Compound, System, Functional, Remark, Result
a Si vacancy with added 3 H near the interface of nitrided SiO2 on 4H-SiC(11-20), 2.2 Å into the 4H-SiC from interface 1, DFT (r2SCAN), one site in one model; the defect moves or rebonds away from this site; includes a wider rearrangement of the stack; not checked against measurements, "E_b relative to 3 free H atoms (positive if bound), at fixed charge q = +1 10.61 eV; E_b relative to 3 free H atoms (positive if bound), at fixed charge q = 0 12.02 eV; binding energy (positive if bound) relative to 3 free H atoms (Fermi level at mid-gap of 4H-SiC) 12.01 eV"
Si vacancy with added 3 H near the interface of pseudomorphic Si0.5Ge0.5 on Si(001), 3.4 Å into the Si from interface 1, hybrid DFT (HSE06), one site in one model; not checked against measurements, "E_b relative to 3 free H atoms (positive if bound), at fixed charge q = +1 9.04 eV; E_b relative to 3 free H atoms (positive if bound), at fixed charge q = 0 9.01 eV; energy gained on binding 3 isolated hydrogen atoms, Fermi level at the VBM of Si₀.₅Ge₀.₅ 9.01 eV; energy gained on binding 3 isolated hydrogen atoms, Fermi level at mid-gap of Si₀.₅Ge₀.₅ 8.85 eV; energy released on binding 3 free H atoms, E_F = E_CBM of Si₀.₅Ge₀.₅ 8.43 eV"